{"compound": "trigonal Pb2CdSe3", "space_group": "P-3m1", "system": "(10-10) facet, 3.6 Å thick", "method": "DFT-r2SCAN", "surface energy per unit area [J/m2]": 0.42}
{"compound": "monoclinic FePt2Ni6", "space_group": "C2/m", "system": "(001) facet, 14.4 Å thick", "method": "DFT-r2SCAN", "surface energy per unit area [J/m2]": 2.31}